{"formula": "amorphous Al57Y33Hf10 oxynitride with 41% N", "xc": "r2SCAN+rVV10", "remark": "a learned potential made the glass", "mass density (ρ) [g/cm³]": 4.710, "Young's modulus [GPa]": 145, "average coordination number of the cations": 4.95, "mean bond distance [Å]": 2.077, "formation energy [eV atom⁻¹]": -2.64}
{"formula": "a-Ge₂₁Te₂₄Se₅₅ (at.%)", "xc": "DFT (r2SCAN)", "remark": "a learned potential made the glass", "dielectric constant κ (static)": 12.0}
{"formula": "a-(TiO₂)₀.₆₄₉(ZrO₂)₀.₂₇(Al₂O₃)₀.₀₈₁", "xc": "r2SCAN+rVV10", "remark": "a learned potential made the glass", "mass density (ρ) [g/cm³]": 4.311, "Young's modulus [GPa]": 133, "average coordination number of the cations": 5.77, "mean bond distance [Å]": 1.983, "formation energy [eV atom⁻¹]": -3.38}
{"formula": "amorphous Zr41Hf32La27 oxide", "xc": "r2SCAN with HSE06's shift", "remark": "a learned potential made the glass", "calculated E_g (Tauc) [eV]": 5.22, "optical constant n at 633 nm": 2.117}